Computed values

Tm6UO12 in R-3 was studied in r2SCAN shifted to the HSE06 gap (remark: 4f levels left out), where its E_onset (direct absorption, α = 1/μm) equals 4.53 eV, its calculated absorption onset energy minus bandgap equals 0.81 eV, its E_onset (direct absorption, α = 10/μm) equals 4.97 eV, its linear absorption coefficient (direct transitions, 589 nm) equals 0.00 per μm and its photovoltaic efficiency limit of a 0.5 μm film from direct optical transitions equals 0.1 %.
CaMnBr4 in C2/m was studied in r2SCAN+U+rVV10, where its average volume per atom equals 29 A^3/atom.
In experiments on TiSi (Pnma), the Young's modulus is 214.84 GPa and the density is 4.34 g/cm³ (orthorhombic, printed as specific gravity). Within r²SCAN, FeB-type TiSi in Pnma is found to have a shear modulus of 106 GPa, a Young's modulus of 259 GPa, a Poisson's ratio ν of 0.22, a mass per unit volume of 4.28 g cm⁻³, an inverse volume compressibility of 154 GPa and a universal anisotropy factor AU of 0.33.
Within HSE06, NiFeSe2 in P-4m2, #115 is found to have a calculated electronic band gap of 1.0 eV.